Calculated properties

1. Q³ α-cristobalite SiO2(101) surface (4.9 SiOH nm⁻²), band of the rock of CH3 bonded to C (mixed with the C-C stretch of CH2 bonded to C and Si; skeletal bend at Si bonded to C, two Cl and O; the lower in wavenumber of 2 such; one mode per cell) at the reacting site after the step O-H* + Si(nPr)Cl3 → O-Si(nPr)Cl2* + HCl, simulation cell of 1.6 nm²: GGA-PBEsol (remark: such values missed their lab check in r2SCAN+rVV10; the product may have lower forms) ω_harm 890 cm-1
2. Si(111), with one H on each top Si atom, band of the wag of CH2 bonded to C and N (3 modes per cell) at the reacting site after the step Si-H* + Hf(NEtMe)4 → Si-Hf(NEtMe)3* + HNEtMe, 1.2 nm² cell: GGA-PBEsol (remark: the product may have lower forms) mean harmonic wavenumber weighted by IR intensity 1306 cm-1
3. otherwise H-saturated Ge(110) surface, band of the Si-H stretch of SiH3 bonded to Ge (one mode per cell) at the reacting site before the step SiH3* → SiH* + H2(g) (at two bonded surface atoms (Ge-SiH3 and Ge-H)), simulation cell of 1.4 nm²: GGA-PBEsol ω_harm 2161 cm-1
4. monoclinic hafnium dioxide (space group P21/c), silicon-for-hafnium substitution next to a tin-for-hafnium substitution, charge -2, C1 symmetry, local vibrational mode: the 3rd highest of 3: HSE06 at r²SCAN's lattice (remark: its lab check passed, but had no case like this; the structure may be metastable in r2SCAN; may lie within the host's longitudinal optical band) harmonic vibrational wavenumber 845 cm-1
5. beta-silicon nitride, hafnium-for-silicon substitution next to a magnesium-for-silicon substitution, charge -1, C1 but nearly Cs symmetry, local vibrational mode: the highest of 2, mostly of atoms other than the defect's Mg: HSE06 at r²SCAN's lattice harmonic vibrational wavenumber 1228 cm-1
6. alpha-aluminium oxide, carbon-for-aluminum substitution next to interstitial oxygen, charge +2, C1 symmetry, local vibrational mode: the 3rd highest of 5, shared by the defect's O and C: HSE06 at r²SCAN's lattice (remark: its lab check passed, but had no case like this) harmonic vibrational wavenumber 1134 cm-1
7. 4H-silicon carbide, chlorine-for-carbon substitution next to hydrogen at an interstitial site, 4H polytype, charge +2, Cs symmetry, local vibrational mode: the highest of 3, mainly a stretch of Si-H: RPBE at r²SCAN's lattice (remark: the structure may be metastable in r2SCAN) harmonic vibrational wavenumber 2223 cm-1